DFT results

1. Hf2VSb3 [Cmcm]: DFT (PBE) net magnetization 0.00 μ_B/atom
2. ScAsSe2Te, ultrathin sheet: DFT (PBE) (remark: doubtful: differences from other cells or methods may come from unequal k-meshes, smearings or other settings) lowest Γ-point phonon frequency excluding acoustic modes (imaginary reported as negative) 49.73 1/cm
3. Na3Cl2I [P-3m1], +2.4% equibiaxial strain in (0001), other strain components zero: DFT (PBEsol) computed band-gap energy 2.89 eV
4. CoTi [Pm-3m], fixed CoFe cell: DFT (PBE) N(E) within ~0.2 eV of EF 1.166 states/eV per atom, mean Fermi speed 3.511 10⁵ m/s, spin polarization P close to the Fermi level -1.15 %, highest spin magnetic moment among all atomic sites 0.373 Bohr magnetons
5. ordered MoSe1.5Te0.5 [P3m1], +1.2% (0001) biaxial strain: GLLB-SC directionally averaged hole effective mass (harmonic mean) 1.059 m_0
6. Sb2Se2Te, ultrathin sheet, strained +1.5% along both in-plane axes: PET-OMAD-S (machine-learned potential) lowest Γ-point phonon frequency excluding acoustic modes (imaginary reported as negative) 45.43 1/cm
7. Cu3Sn [P63/mmc], -3% biaxial strain in the (0001) plane: DFT-LDA lattice strain Δd/d0 of the (0001) planes 3.039 %
8. In3Ga5TeSe7 [Cm], +2.4% biaxial strain in the (100) plane, other dimensions held: PBE+D3 (remark: doubtful: the gap is so narrow that the bands may be crossed or inverted) computed smallest direct gap 0.120 eV
9. Ta3AlC4 [Cmmm]: DFT (PBE) N(E) within ~0.2 eV of EF 0.269 states/eV per atom, G_Hill 195.9 GPa, isotropic Young's modulus in the Voigt–Reuss–Hill (VRH) scheme 481.0 GPa
10. NbW3S2Se6 [Cm], +1.6% equibiaxial strain in (001), other strain components zero: PBE+D3(BJ) total energy per atom referenced to zero strain 4.273 meV/atom, half-trace of the in-plane stress tensor (compression negative) 2.091 GPa
11. molybdenum phosphide [P-6m2]: DFT-LDA N(E) within ~0.2 eV of EF 0.376 states/eV per atom, mean Fermi speed 6.420 10⁵ m/s
12. Sn5Ge7 [P3], sheared by +2.4% between the [0001] and [11-20] axes: PET-OMat-S (machine-learned potential) total energy per atom referenced to zero strain 1.277 meV/atom, shear stress σs 0.605 GPa
13. In4PbSiP4 [Amm2]: DFT (PBEsol) ΔHf 0.10 eV per atom
14. SnGeSi2O8 [Cmm2], +1.6% (100) biaxial strain: r2SCAN meta-GGA directionally averaged hole effective mass (harmonic mean) 1.451 m_0
15. SnCuO2 [P4/nmm]: r2SCAN+D3(BJ) N(E) within ~0.2 eV of EF 0.363 states/eV per atom
16. Cs2HgTe [Fm-3m]: PET-OMAD-S+D3(BJ) (machine-learned potential) volume 38.9 Å3/atom
17. ScB3N4 [P-6m2]: vdW-DF N(E) within ~0.2 eV of EF 0.157 states/eV per atom
18. ordered Sn0.1Si0.4Ge0.5 [I-4m2]: GFN1-xTB (tight binding) Debye temperature ΘD from the average sound velocity 328.5 K
19. InGaAlAs3 [P3m1], fixed InGaAlP3 cell: r2SCAN meta-GGA computed smallest direct gap 1.120 eV
20. Al2CS [P3m1]: DFT (PBEsol) ΔHf -0.45 eV per atom
21. Y3TaO7 [Cmcm], external pressure of 8 GPa: DFT (PBEsol) (remark: doubtful) conduction-band effective mass 0.92 m_0
22. CuInW2O8 [P2]: PBE+U computed smallest direct gap 1.007 eV
23. Ba2BiTaO6 [P4/mmm], at 5 GPa: DFT (PBEsol) (remark: doubtful) N(E) within ~0.2 eV of EF 0.106 states/eV per atom
24. rocksalt yttrium arsenide [Fm-3m]: DFT-LDA (remark: without LO-TO splitting) highest phonon wavenumber at q = 0 (without LO–TO splitting) 195 1/cm
25. ordered Sn0.5Ge0.5O [P4/nmm], +3% (001) biaxial strain: HSE06@PBE computed band-gap energy 1.86 eV
26. ZnSiCl6, ultrathin sheet: HSE06@PBE computed band-gap energy 5.36 eV
27. HfZr5Au2Ag [Fmm2], +3% (001) biaxial strain: r2SCAN meta-GGA volume 21.4 Å3/atom
28. GaBNP [P3m1], at 2 GPa: DFT-LDA N(E) within ~0.2 eV of EF 0.155 states/eV per atom, mean Fermi speed 12.00 10⁵ m/s
29. ordered Hf0.25Zr0.75C [C2/m], -3% (010) biaxial strain: RPBE volume 12.6 Å3/atom
30. Mg2LaPO2 [I4/mmm]: DFT (PBEsol) ΔHf -2.13 eV per atom
31. Cu2ScPd [P4/mmm]: DFT-LDA N(E) within ~0.2 eV of EF 0.846 states/eV per atom, mean Fermi speed 3.082 10⁵ m/s
32. copper gallium oxide [P3m1]: MACE-MPA-0 (machine-learned potential) (remark: doubtful: it includes the strain energy of another functional's geometry) ΔHf -1.15 eV per atom